crystal	space group	functional	R(450 nm) [%]	R(550 nm) [%]	R(633 nm) [%]	R(650 nm) [%]
orthorhombic Li2Nd2Ge3	Cmcm, No. 63	r2SCAN	46	49	47	47
Pd2AgAl3	P4/mmm	r2SCAN	52	50	47	45